Simulation summary

Formula	Case	Method	Remark	Result
gas-phase protolysis NiCp2 + CH3CH2OH → Ni(CH3CH2O)Cp + CpH	-	r2SCAN-D4//ωB97X-D3(BJ)	the same calculation in ωB97M-V missed its lab check on transition metals' reaction enthalpies	ΔH_r(T = 298 K) 91.9 kJ mol⁻¹
gas-phase formation of ZrClF₃ and TiCl₃F from ZrF₄ and TiCl₄ via ligand exchange	-	PBE0-D3(BJ)//ωB97X-D3(BJ)	not checked against measurements	ΔH_r(T = 298 K) -1.0 kJ mol⁻¹
gas-phase abstraction Co(tmeda)Cl₂ + CH₃ → Co(CH₃N(CH₂)CH₂CH₂N(CH₃)CH₃)Cl₂ + CH₄	tmeda: tetramethylethylenediamine	ωB97M-V//ωB97X-D3(BJ)	this method missed its lab check on transition metals' reaction enthalpies; spin-contaminated	ΔH_r(T = 298 K) -73.9 kJ mol⁻¹; reaction Gibbs energy Δ_rG at 100 °C and 1 bar -68.2 kJ mol⁻¹; reaction Gibbs energy Δ_rG at 200 °C and 1 bar -66.5 kJ mol⁻¹; reaction Gibbs energy Δ_rG at 300 °C and 1 bar -64.8 kJ mol⁻¹; reaction Gibbs energy Δ_rG at 400 °C and 1 bar -63.0 kJ mol⁻¹
gas-phase formation of RuH₄ and SiH₃Cl from RuH₃Cl and SiH₄ via ligand exchange	-	PW6B95-D3(BJ)//ωB97X-D3(BJ)	not checked against measurements; a species has a lower, rearranged form; a species is a high-lying singlet, not what would really form	ΔH_r(T = 298 K) -14.7 kJ mol⁻¹
gas-phase abstraction from Al(C₂H₅)₃ by CF₃ to form Al(CH₃CH)(C₂H₅)₂ and CHF₃	-	PBE0-D3(BJ)//ωB97X-D3(BJ)	-	ΔH_r(T = 298 K) -52.4 kJ mol⁻¹
gas-phase oxidative addition Cu(hfac) + HI → CuH(hfac)I	hfac: hexafluoroacetylacetonate	ωB97M-V//ωB97X-D3(BJ)	this method missed its lab check on transition metals' reaction enthalpies; a species has a lower, rearranged form; a species is a high-lying triplet, not what would really form	ΔH_r(T = 298 K) 129.0 kJ mol⁻¹; reaction Gibbs energy Δ_rG at 100 °C and 1 bar 172.4 kJ mol⁻¹; reaction Gibbs energy Δ_rG at 200 °C and 1 bar 184.9 kJ mol⁻¹; reaction Gibbs energy Δ_rG at 300 °C and 1 bar 197.4 kJ mol⁻¹; reaction Gibbs energy Δ_rG at 400 °C and 1 bar 209.9 kJ mol⁻¹
gas-phase ligand exchange Ti(N(CH3)2)3Cp + Al(CH3)3 → Ti(N(CH3)2)2(CH3)Cp + Al(N(CH3)2)(CH3)2	-	r2SCAN-D4//ωB97X-D3(BJ)	not checked against measurements	ΔH_r(T = 298 K) -0.2 kJ mol⁻¹
gas-phase ligand exchange Cu(hfac)(cod) + AlH3 → CuH(cod) + AlH2(hfac)	cod: 1,5-cyclooctadiene, hfac: hexafluoroacetylacetonate	PBE0-D3(BJ)//ωB97X-D3(BJ)	not checked against measurements	ΔH_r(T = 298 K) -56.9 kJ mol⁻¹